Computed values

crystal & theory & remark & activation energy from the adsorbed reactant [eV] \\
\hline
CNH(ads) → NH(ads) + C(ads) on Ir(111) & optB88-vdW//rev-vdW-DF2 & the same calculation in rev-vdW-DF2 missed its lab check & 1.98 \\
Ti(N(CH$_{3}$)$_{2}$)* → Ti* + N(CH$_{3}$)$_{2}$* on TiN(100) (mixed N/Ti termination) & rev-vdW-DF2 & this method missed its lab check; an earlier saddle may be higher & 1.35 \\
H elimination from cyclo[CH$_{2}$CH$_{2}$CHCHCH]* on W(110) to give CpH* + H* & RPBE//rev-vdW-DF2 & - & 0.20 \\
conversion of the ring species cyclo[C(CH)CHCHCHCH]* to cyclo[C(C)CHCHCHCH]* with release of H* onto Ru(0001) & optB88-vdW//rev-vdW-DF2 & the same calculation in rev-vdW-DF2 missed its lab check & 0.42 \\
CCCC(ads) → CCC(ads) + C(ads) on mixed-terminated (Al/Sc) Al$_{3}$Sc(111) & r2SCAN+rVV10//rev-vdW-DF2 & the same calculation in rev-vdW-DF2 missed its lab check & 1.29 \\
CH$_{3}$NHCCH$_{2}$* → CH$_{2}$CNHCH$_{2}$* + H* on Co(0001) & RPBE//rev-vdW-DF2 & - & 1.08 \\
CCN* dissociation to C2* + N* on Si-terminated PtSi(011) (cell axes ordered b < a < c) & r2SCAN+rVV10//rev-vdW-DF2 & the same calculation in rev-vdW-DF2 missed its lab check; the surface itself rearranges & 3.45 \\
elementary step AlH$_{3}$Cl* + * → AlH$_{2}$Cl* + H* on θ-CuAl$_{2}$(001) with Al termination & r2SCAN+rVV10//rev-vdW-DF2 & the same calculation in rev-vdW-DF2 missed its lab check & 0.63 \\